Computed values

Within r2SCAN meta-GGA, tetragonal AlAu$_2$CaGa in P4/nmm, No. 129 is found to have a CIE 1976 lightness of 83, an a* value of 1, a colour coordinate b* of -1 and a CIELAB chroma of 1.